compound & system & theory & remark & lower limit of log10 of the uptake rate on W(110) over that on SiO2 (250 °C) & lower limit of log10 of the uptake rate on W(110) over that on SiO2 (350 °C) & upper limit of log10 of the uptake rate on W(110) over that on SiO2 (250 °C) & upper limit of log10 of the uptake rate on W(110) over that on SiO2 (350 °C) \\
\hline
bare W(110) versus amorphous SiO2 with 4.1 OH per nm² & initial uptake of HfI4 after the inhibitor acetylacetone (enol) (100 Pa; a full layer wherever it stays), precursor at 10 Pa & transition-state theory on optB88-vdW//r2SCAN+rVV10 (no better than guessing on published processes) & r2SCAN+rVV10 missed its lab check on sticking probabilities; first steps on ideal surfaces, not a film's selectivity; one patch of a glass that a learned potential made; the limits are for a further step that takes 1 s or no time; the reference surface relaxed to a lower form; the slab has a lower form; this approach missed its lab check on selectivity & -16.2 & -16.4 & -15.2 & -13.6 \\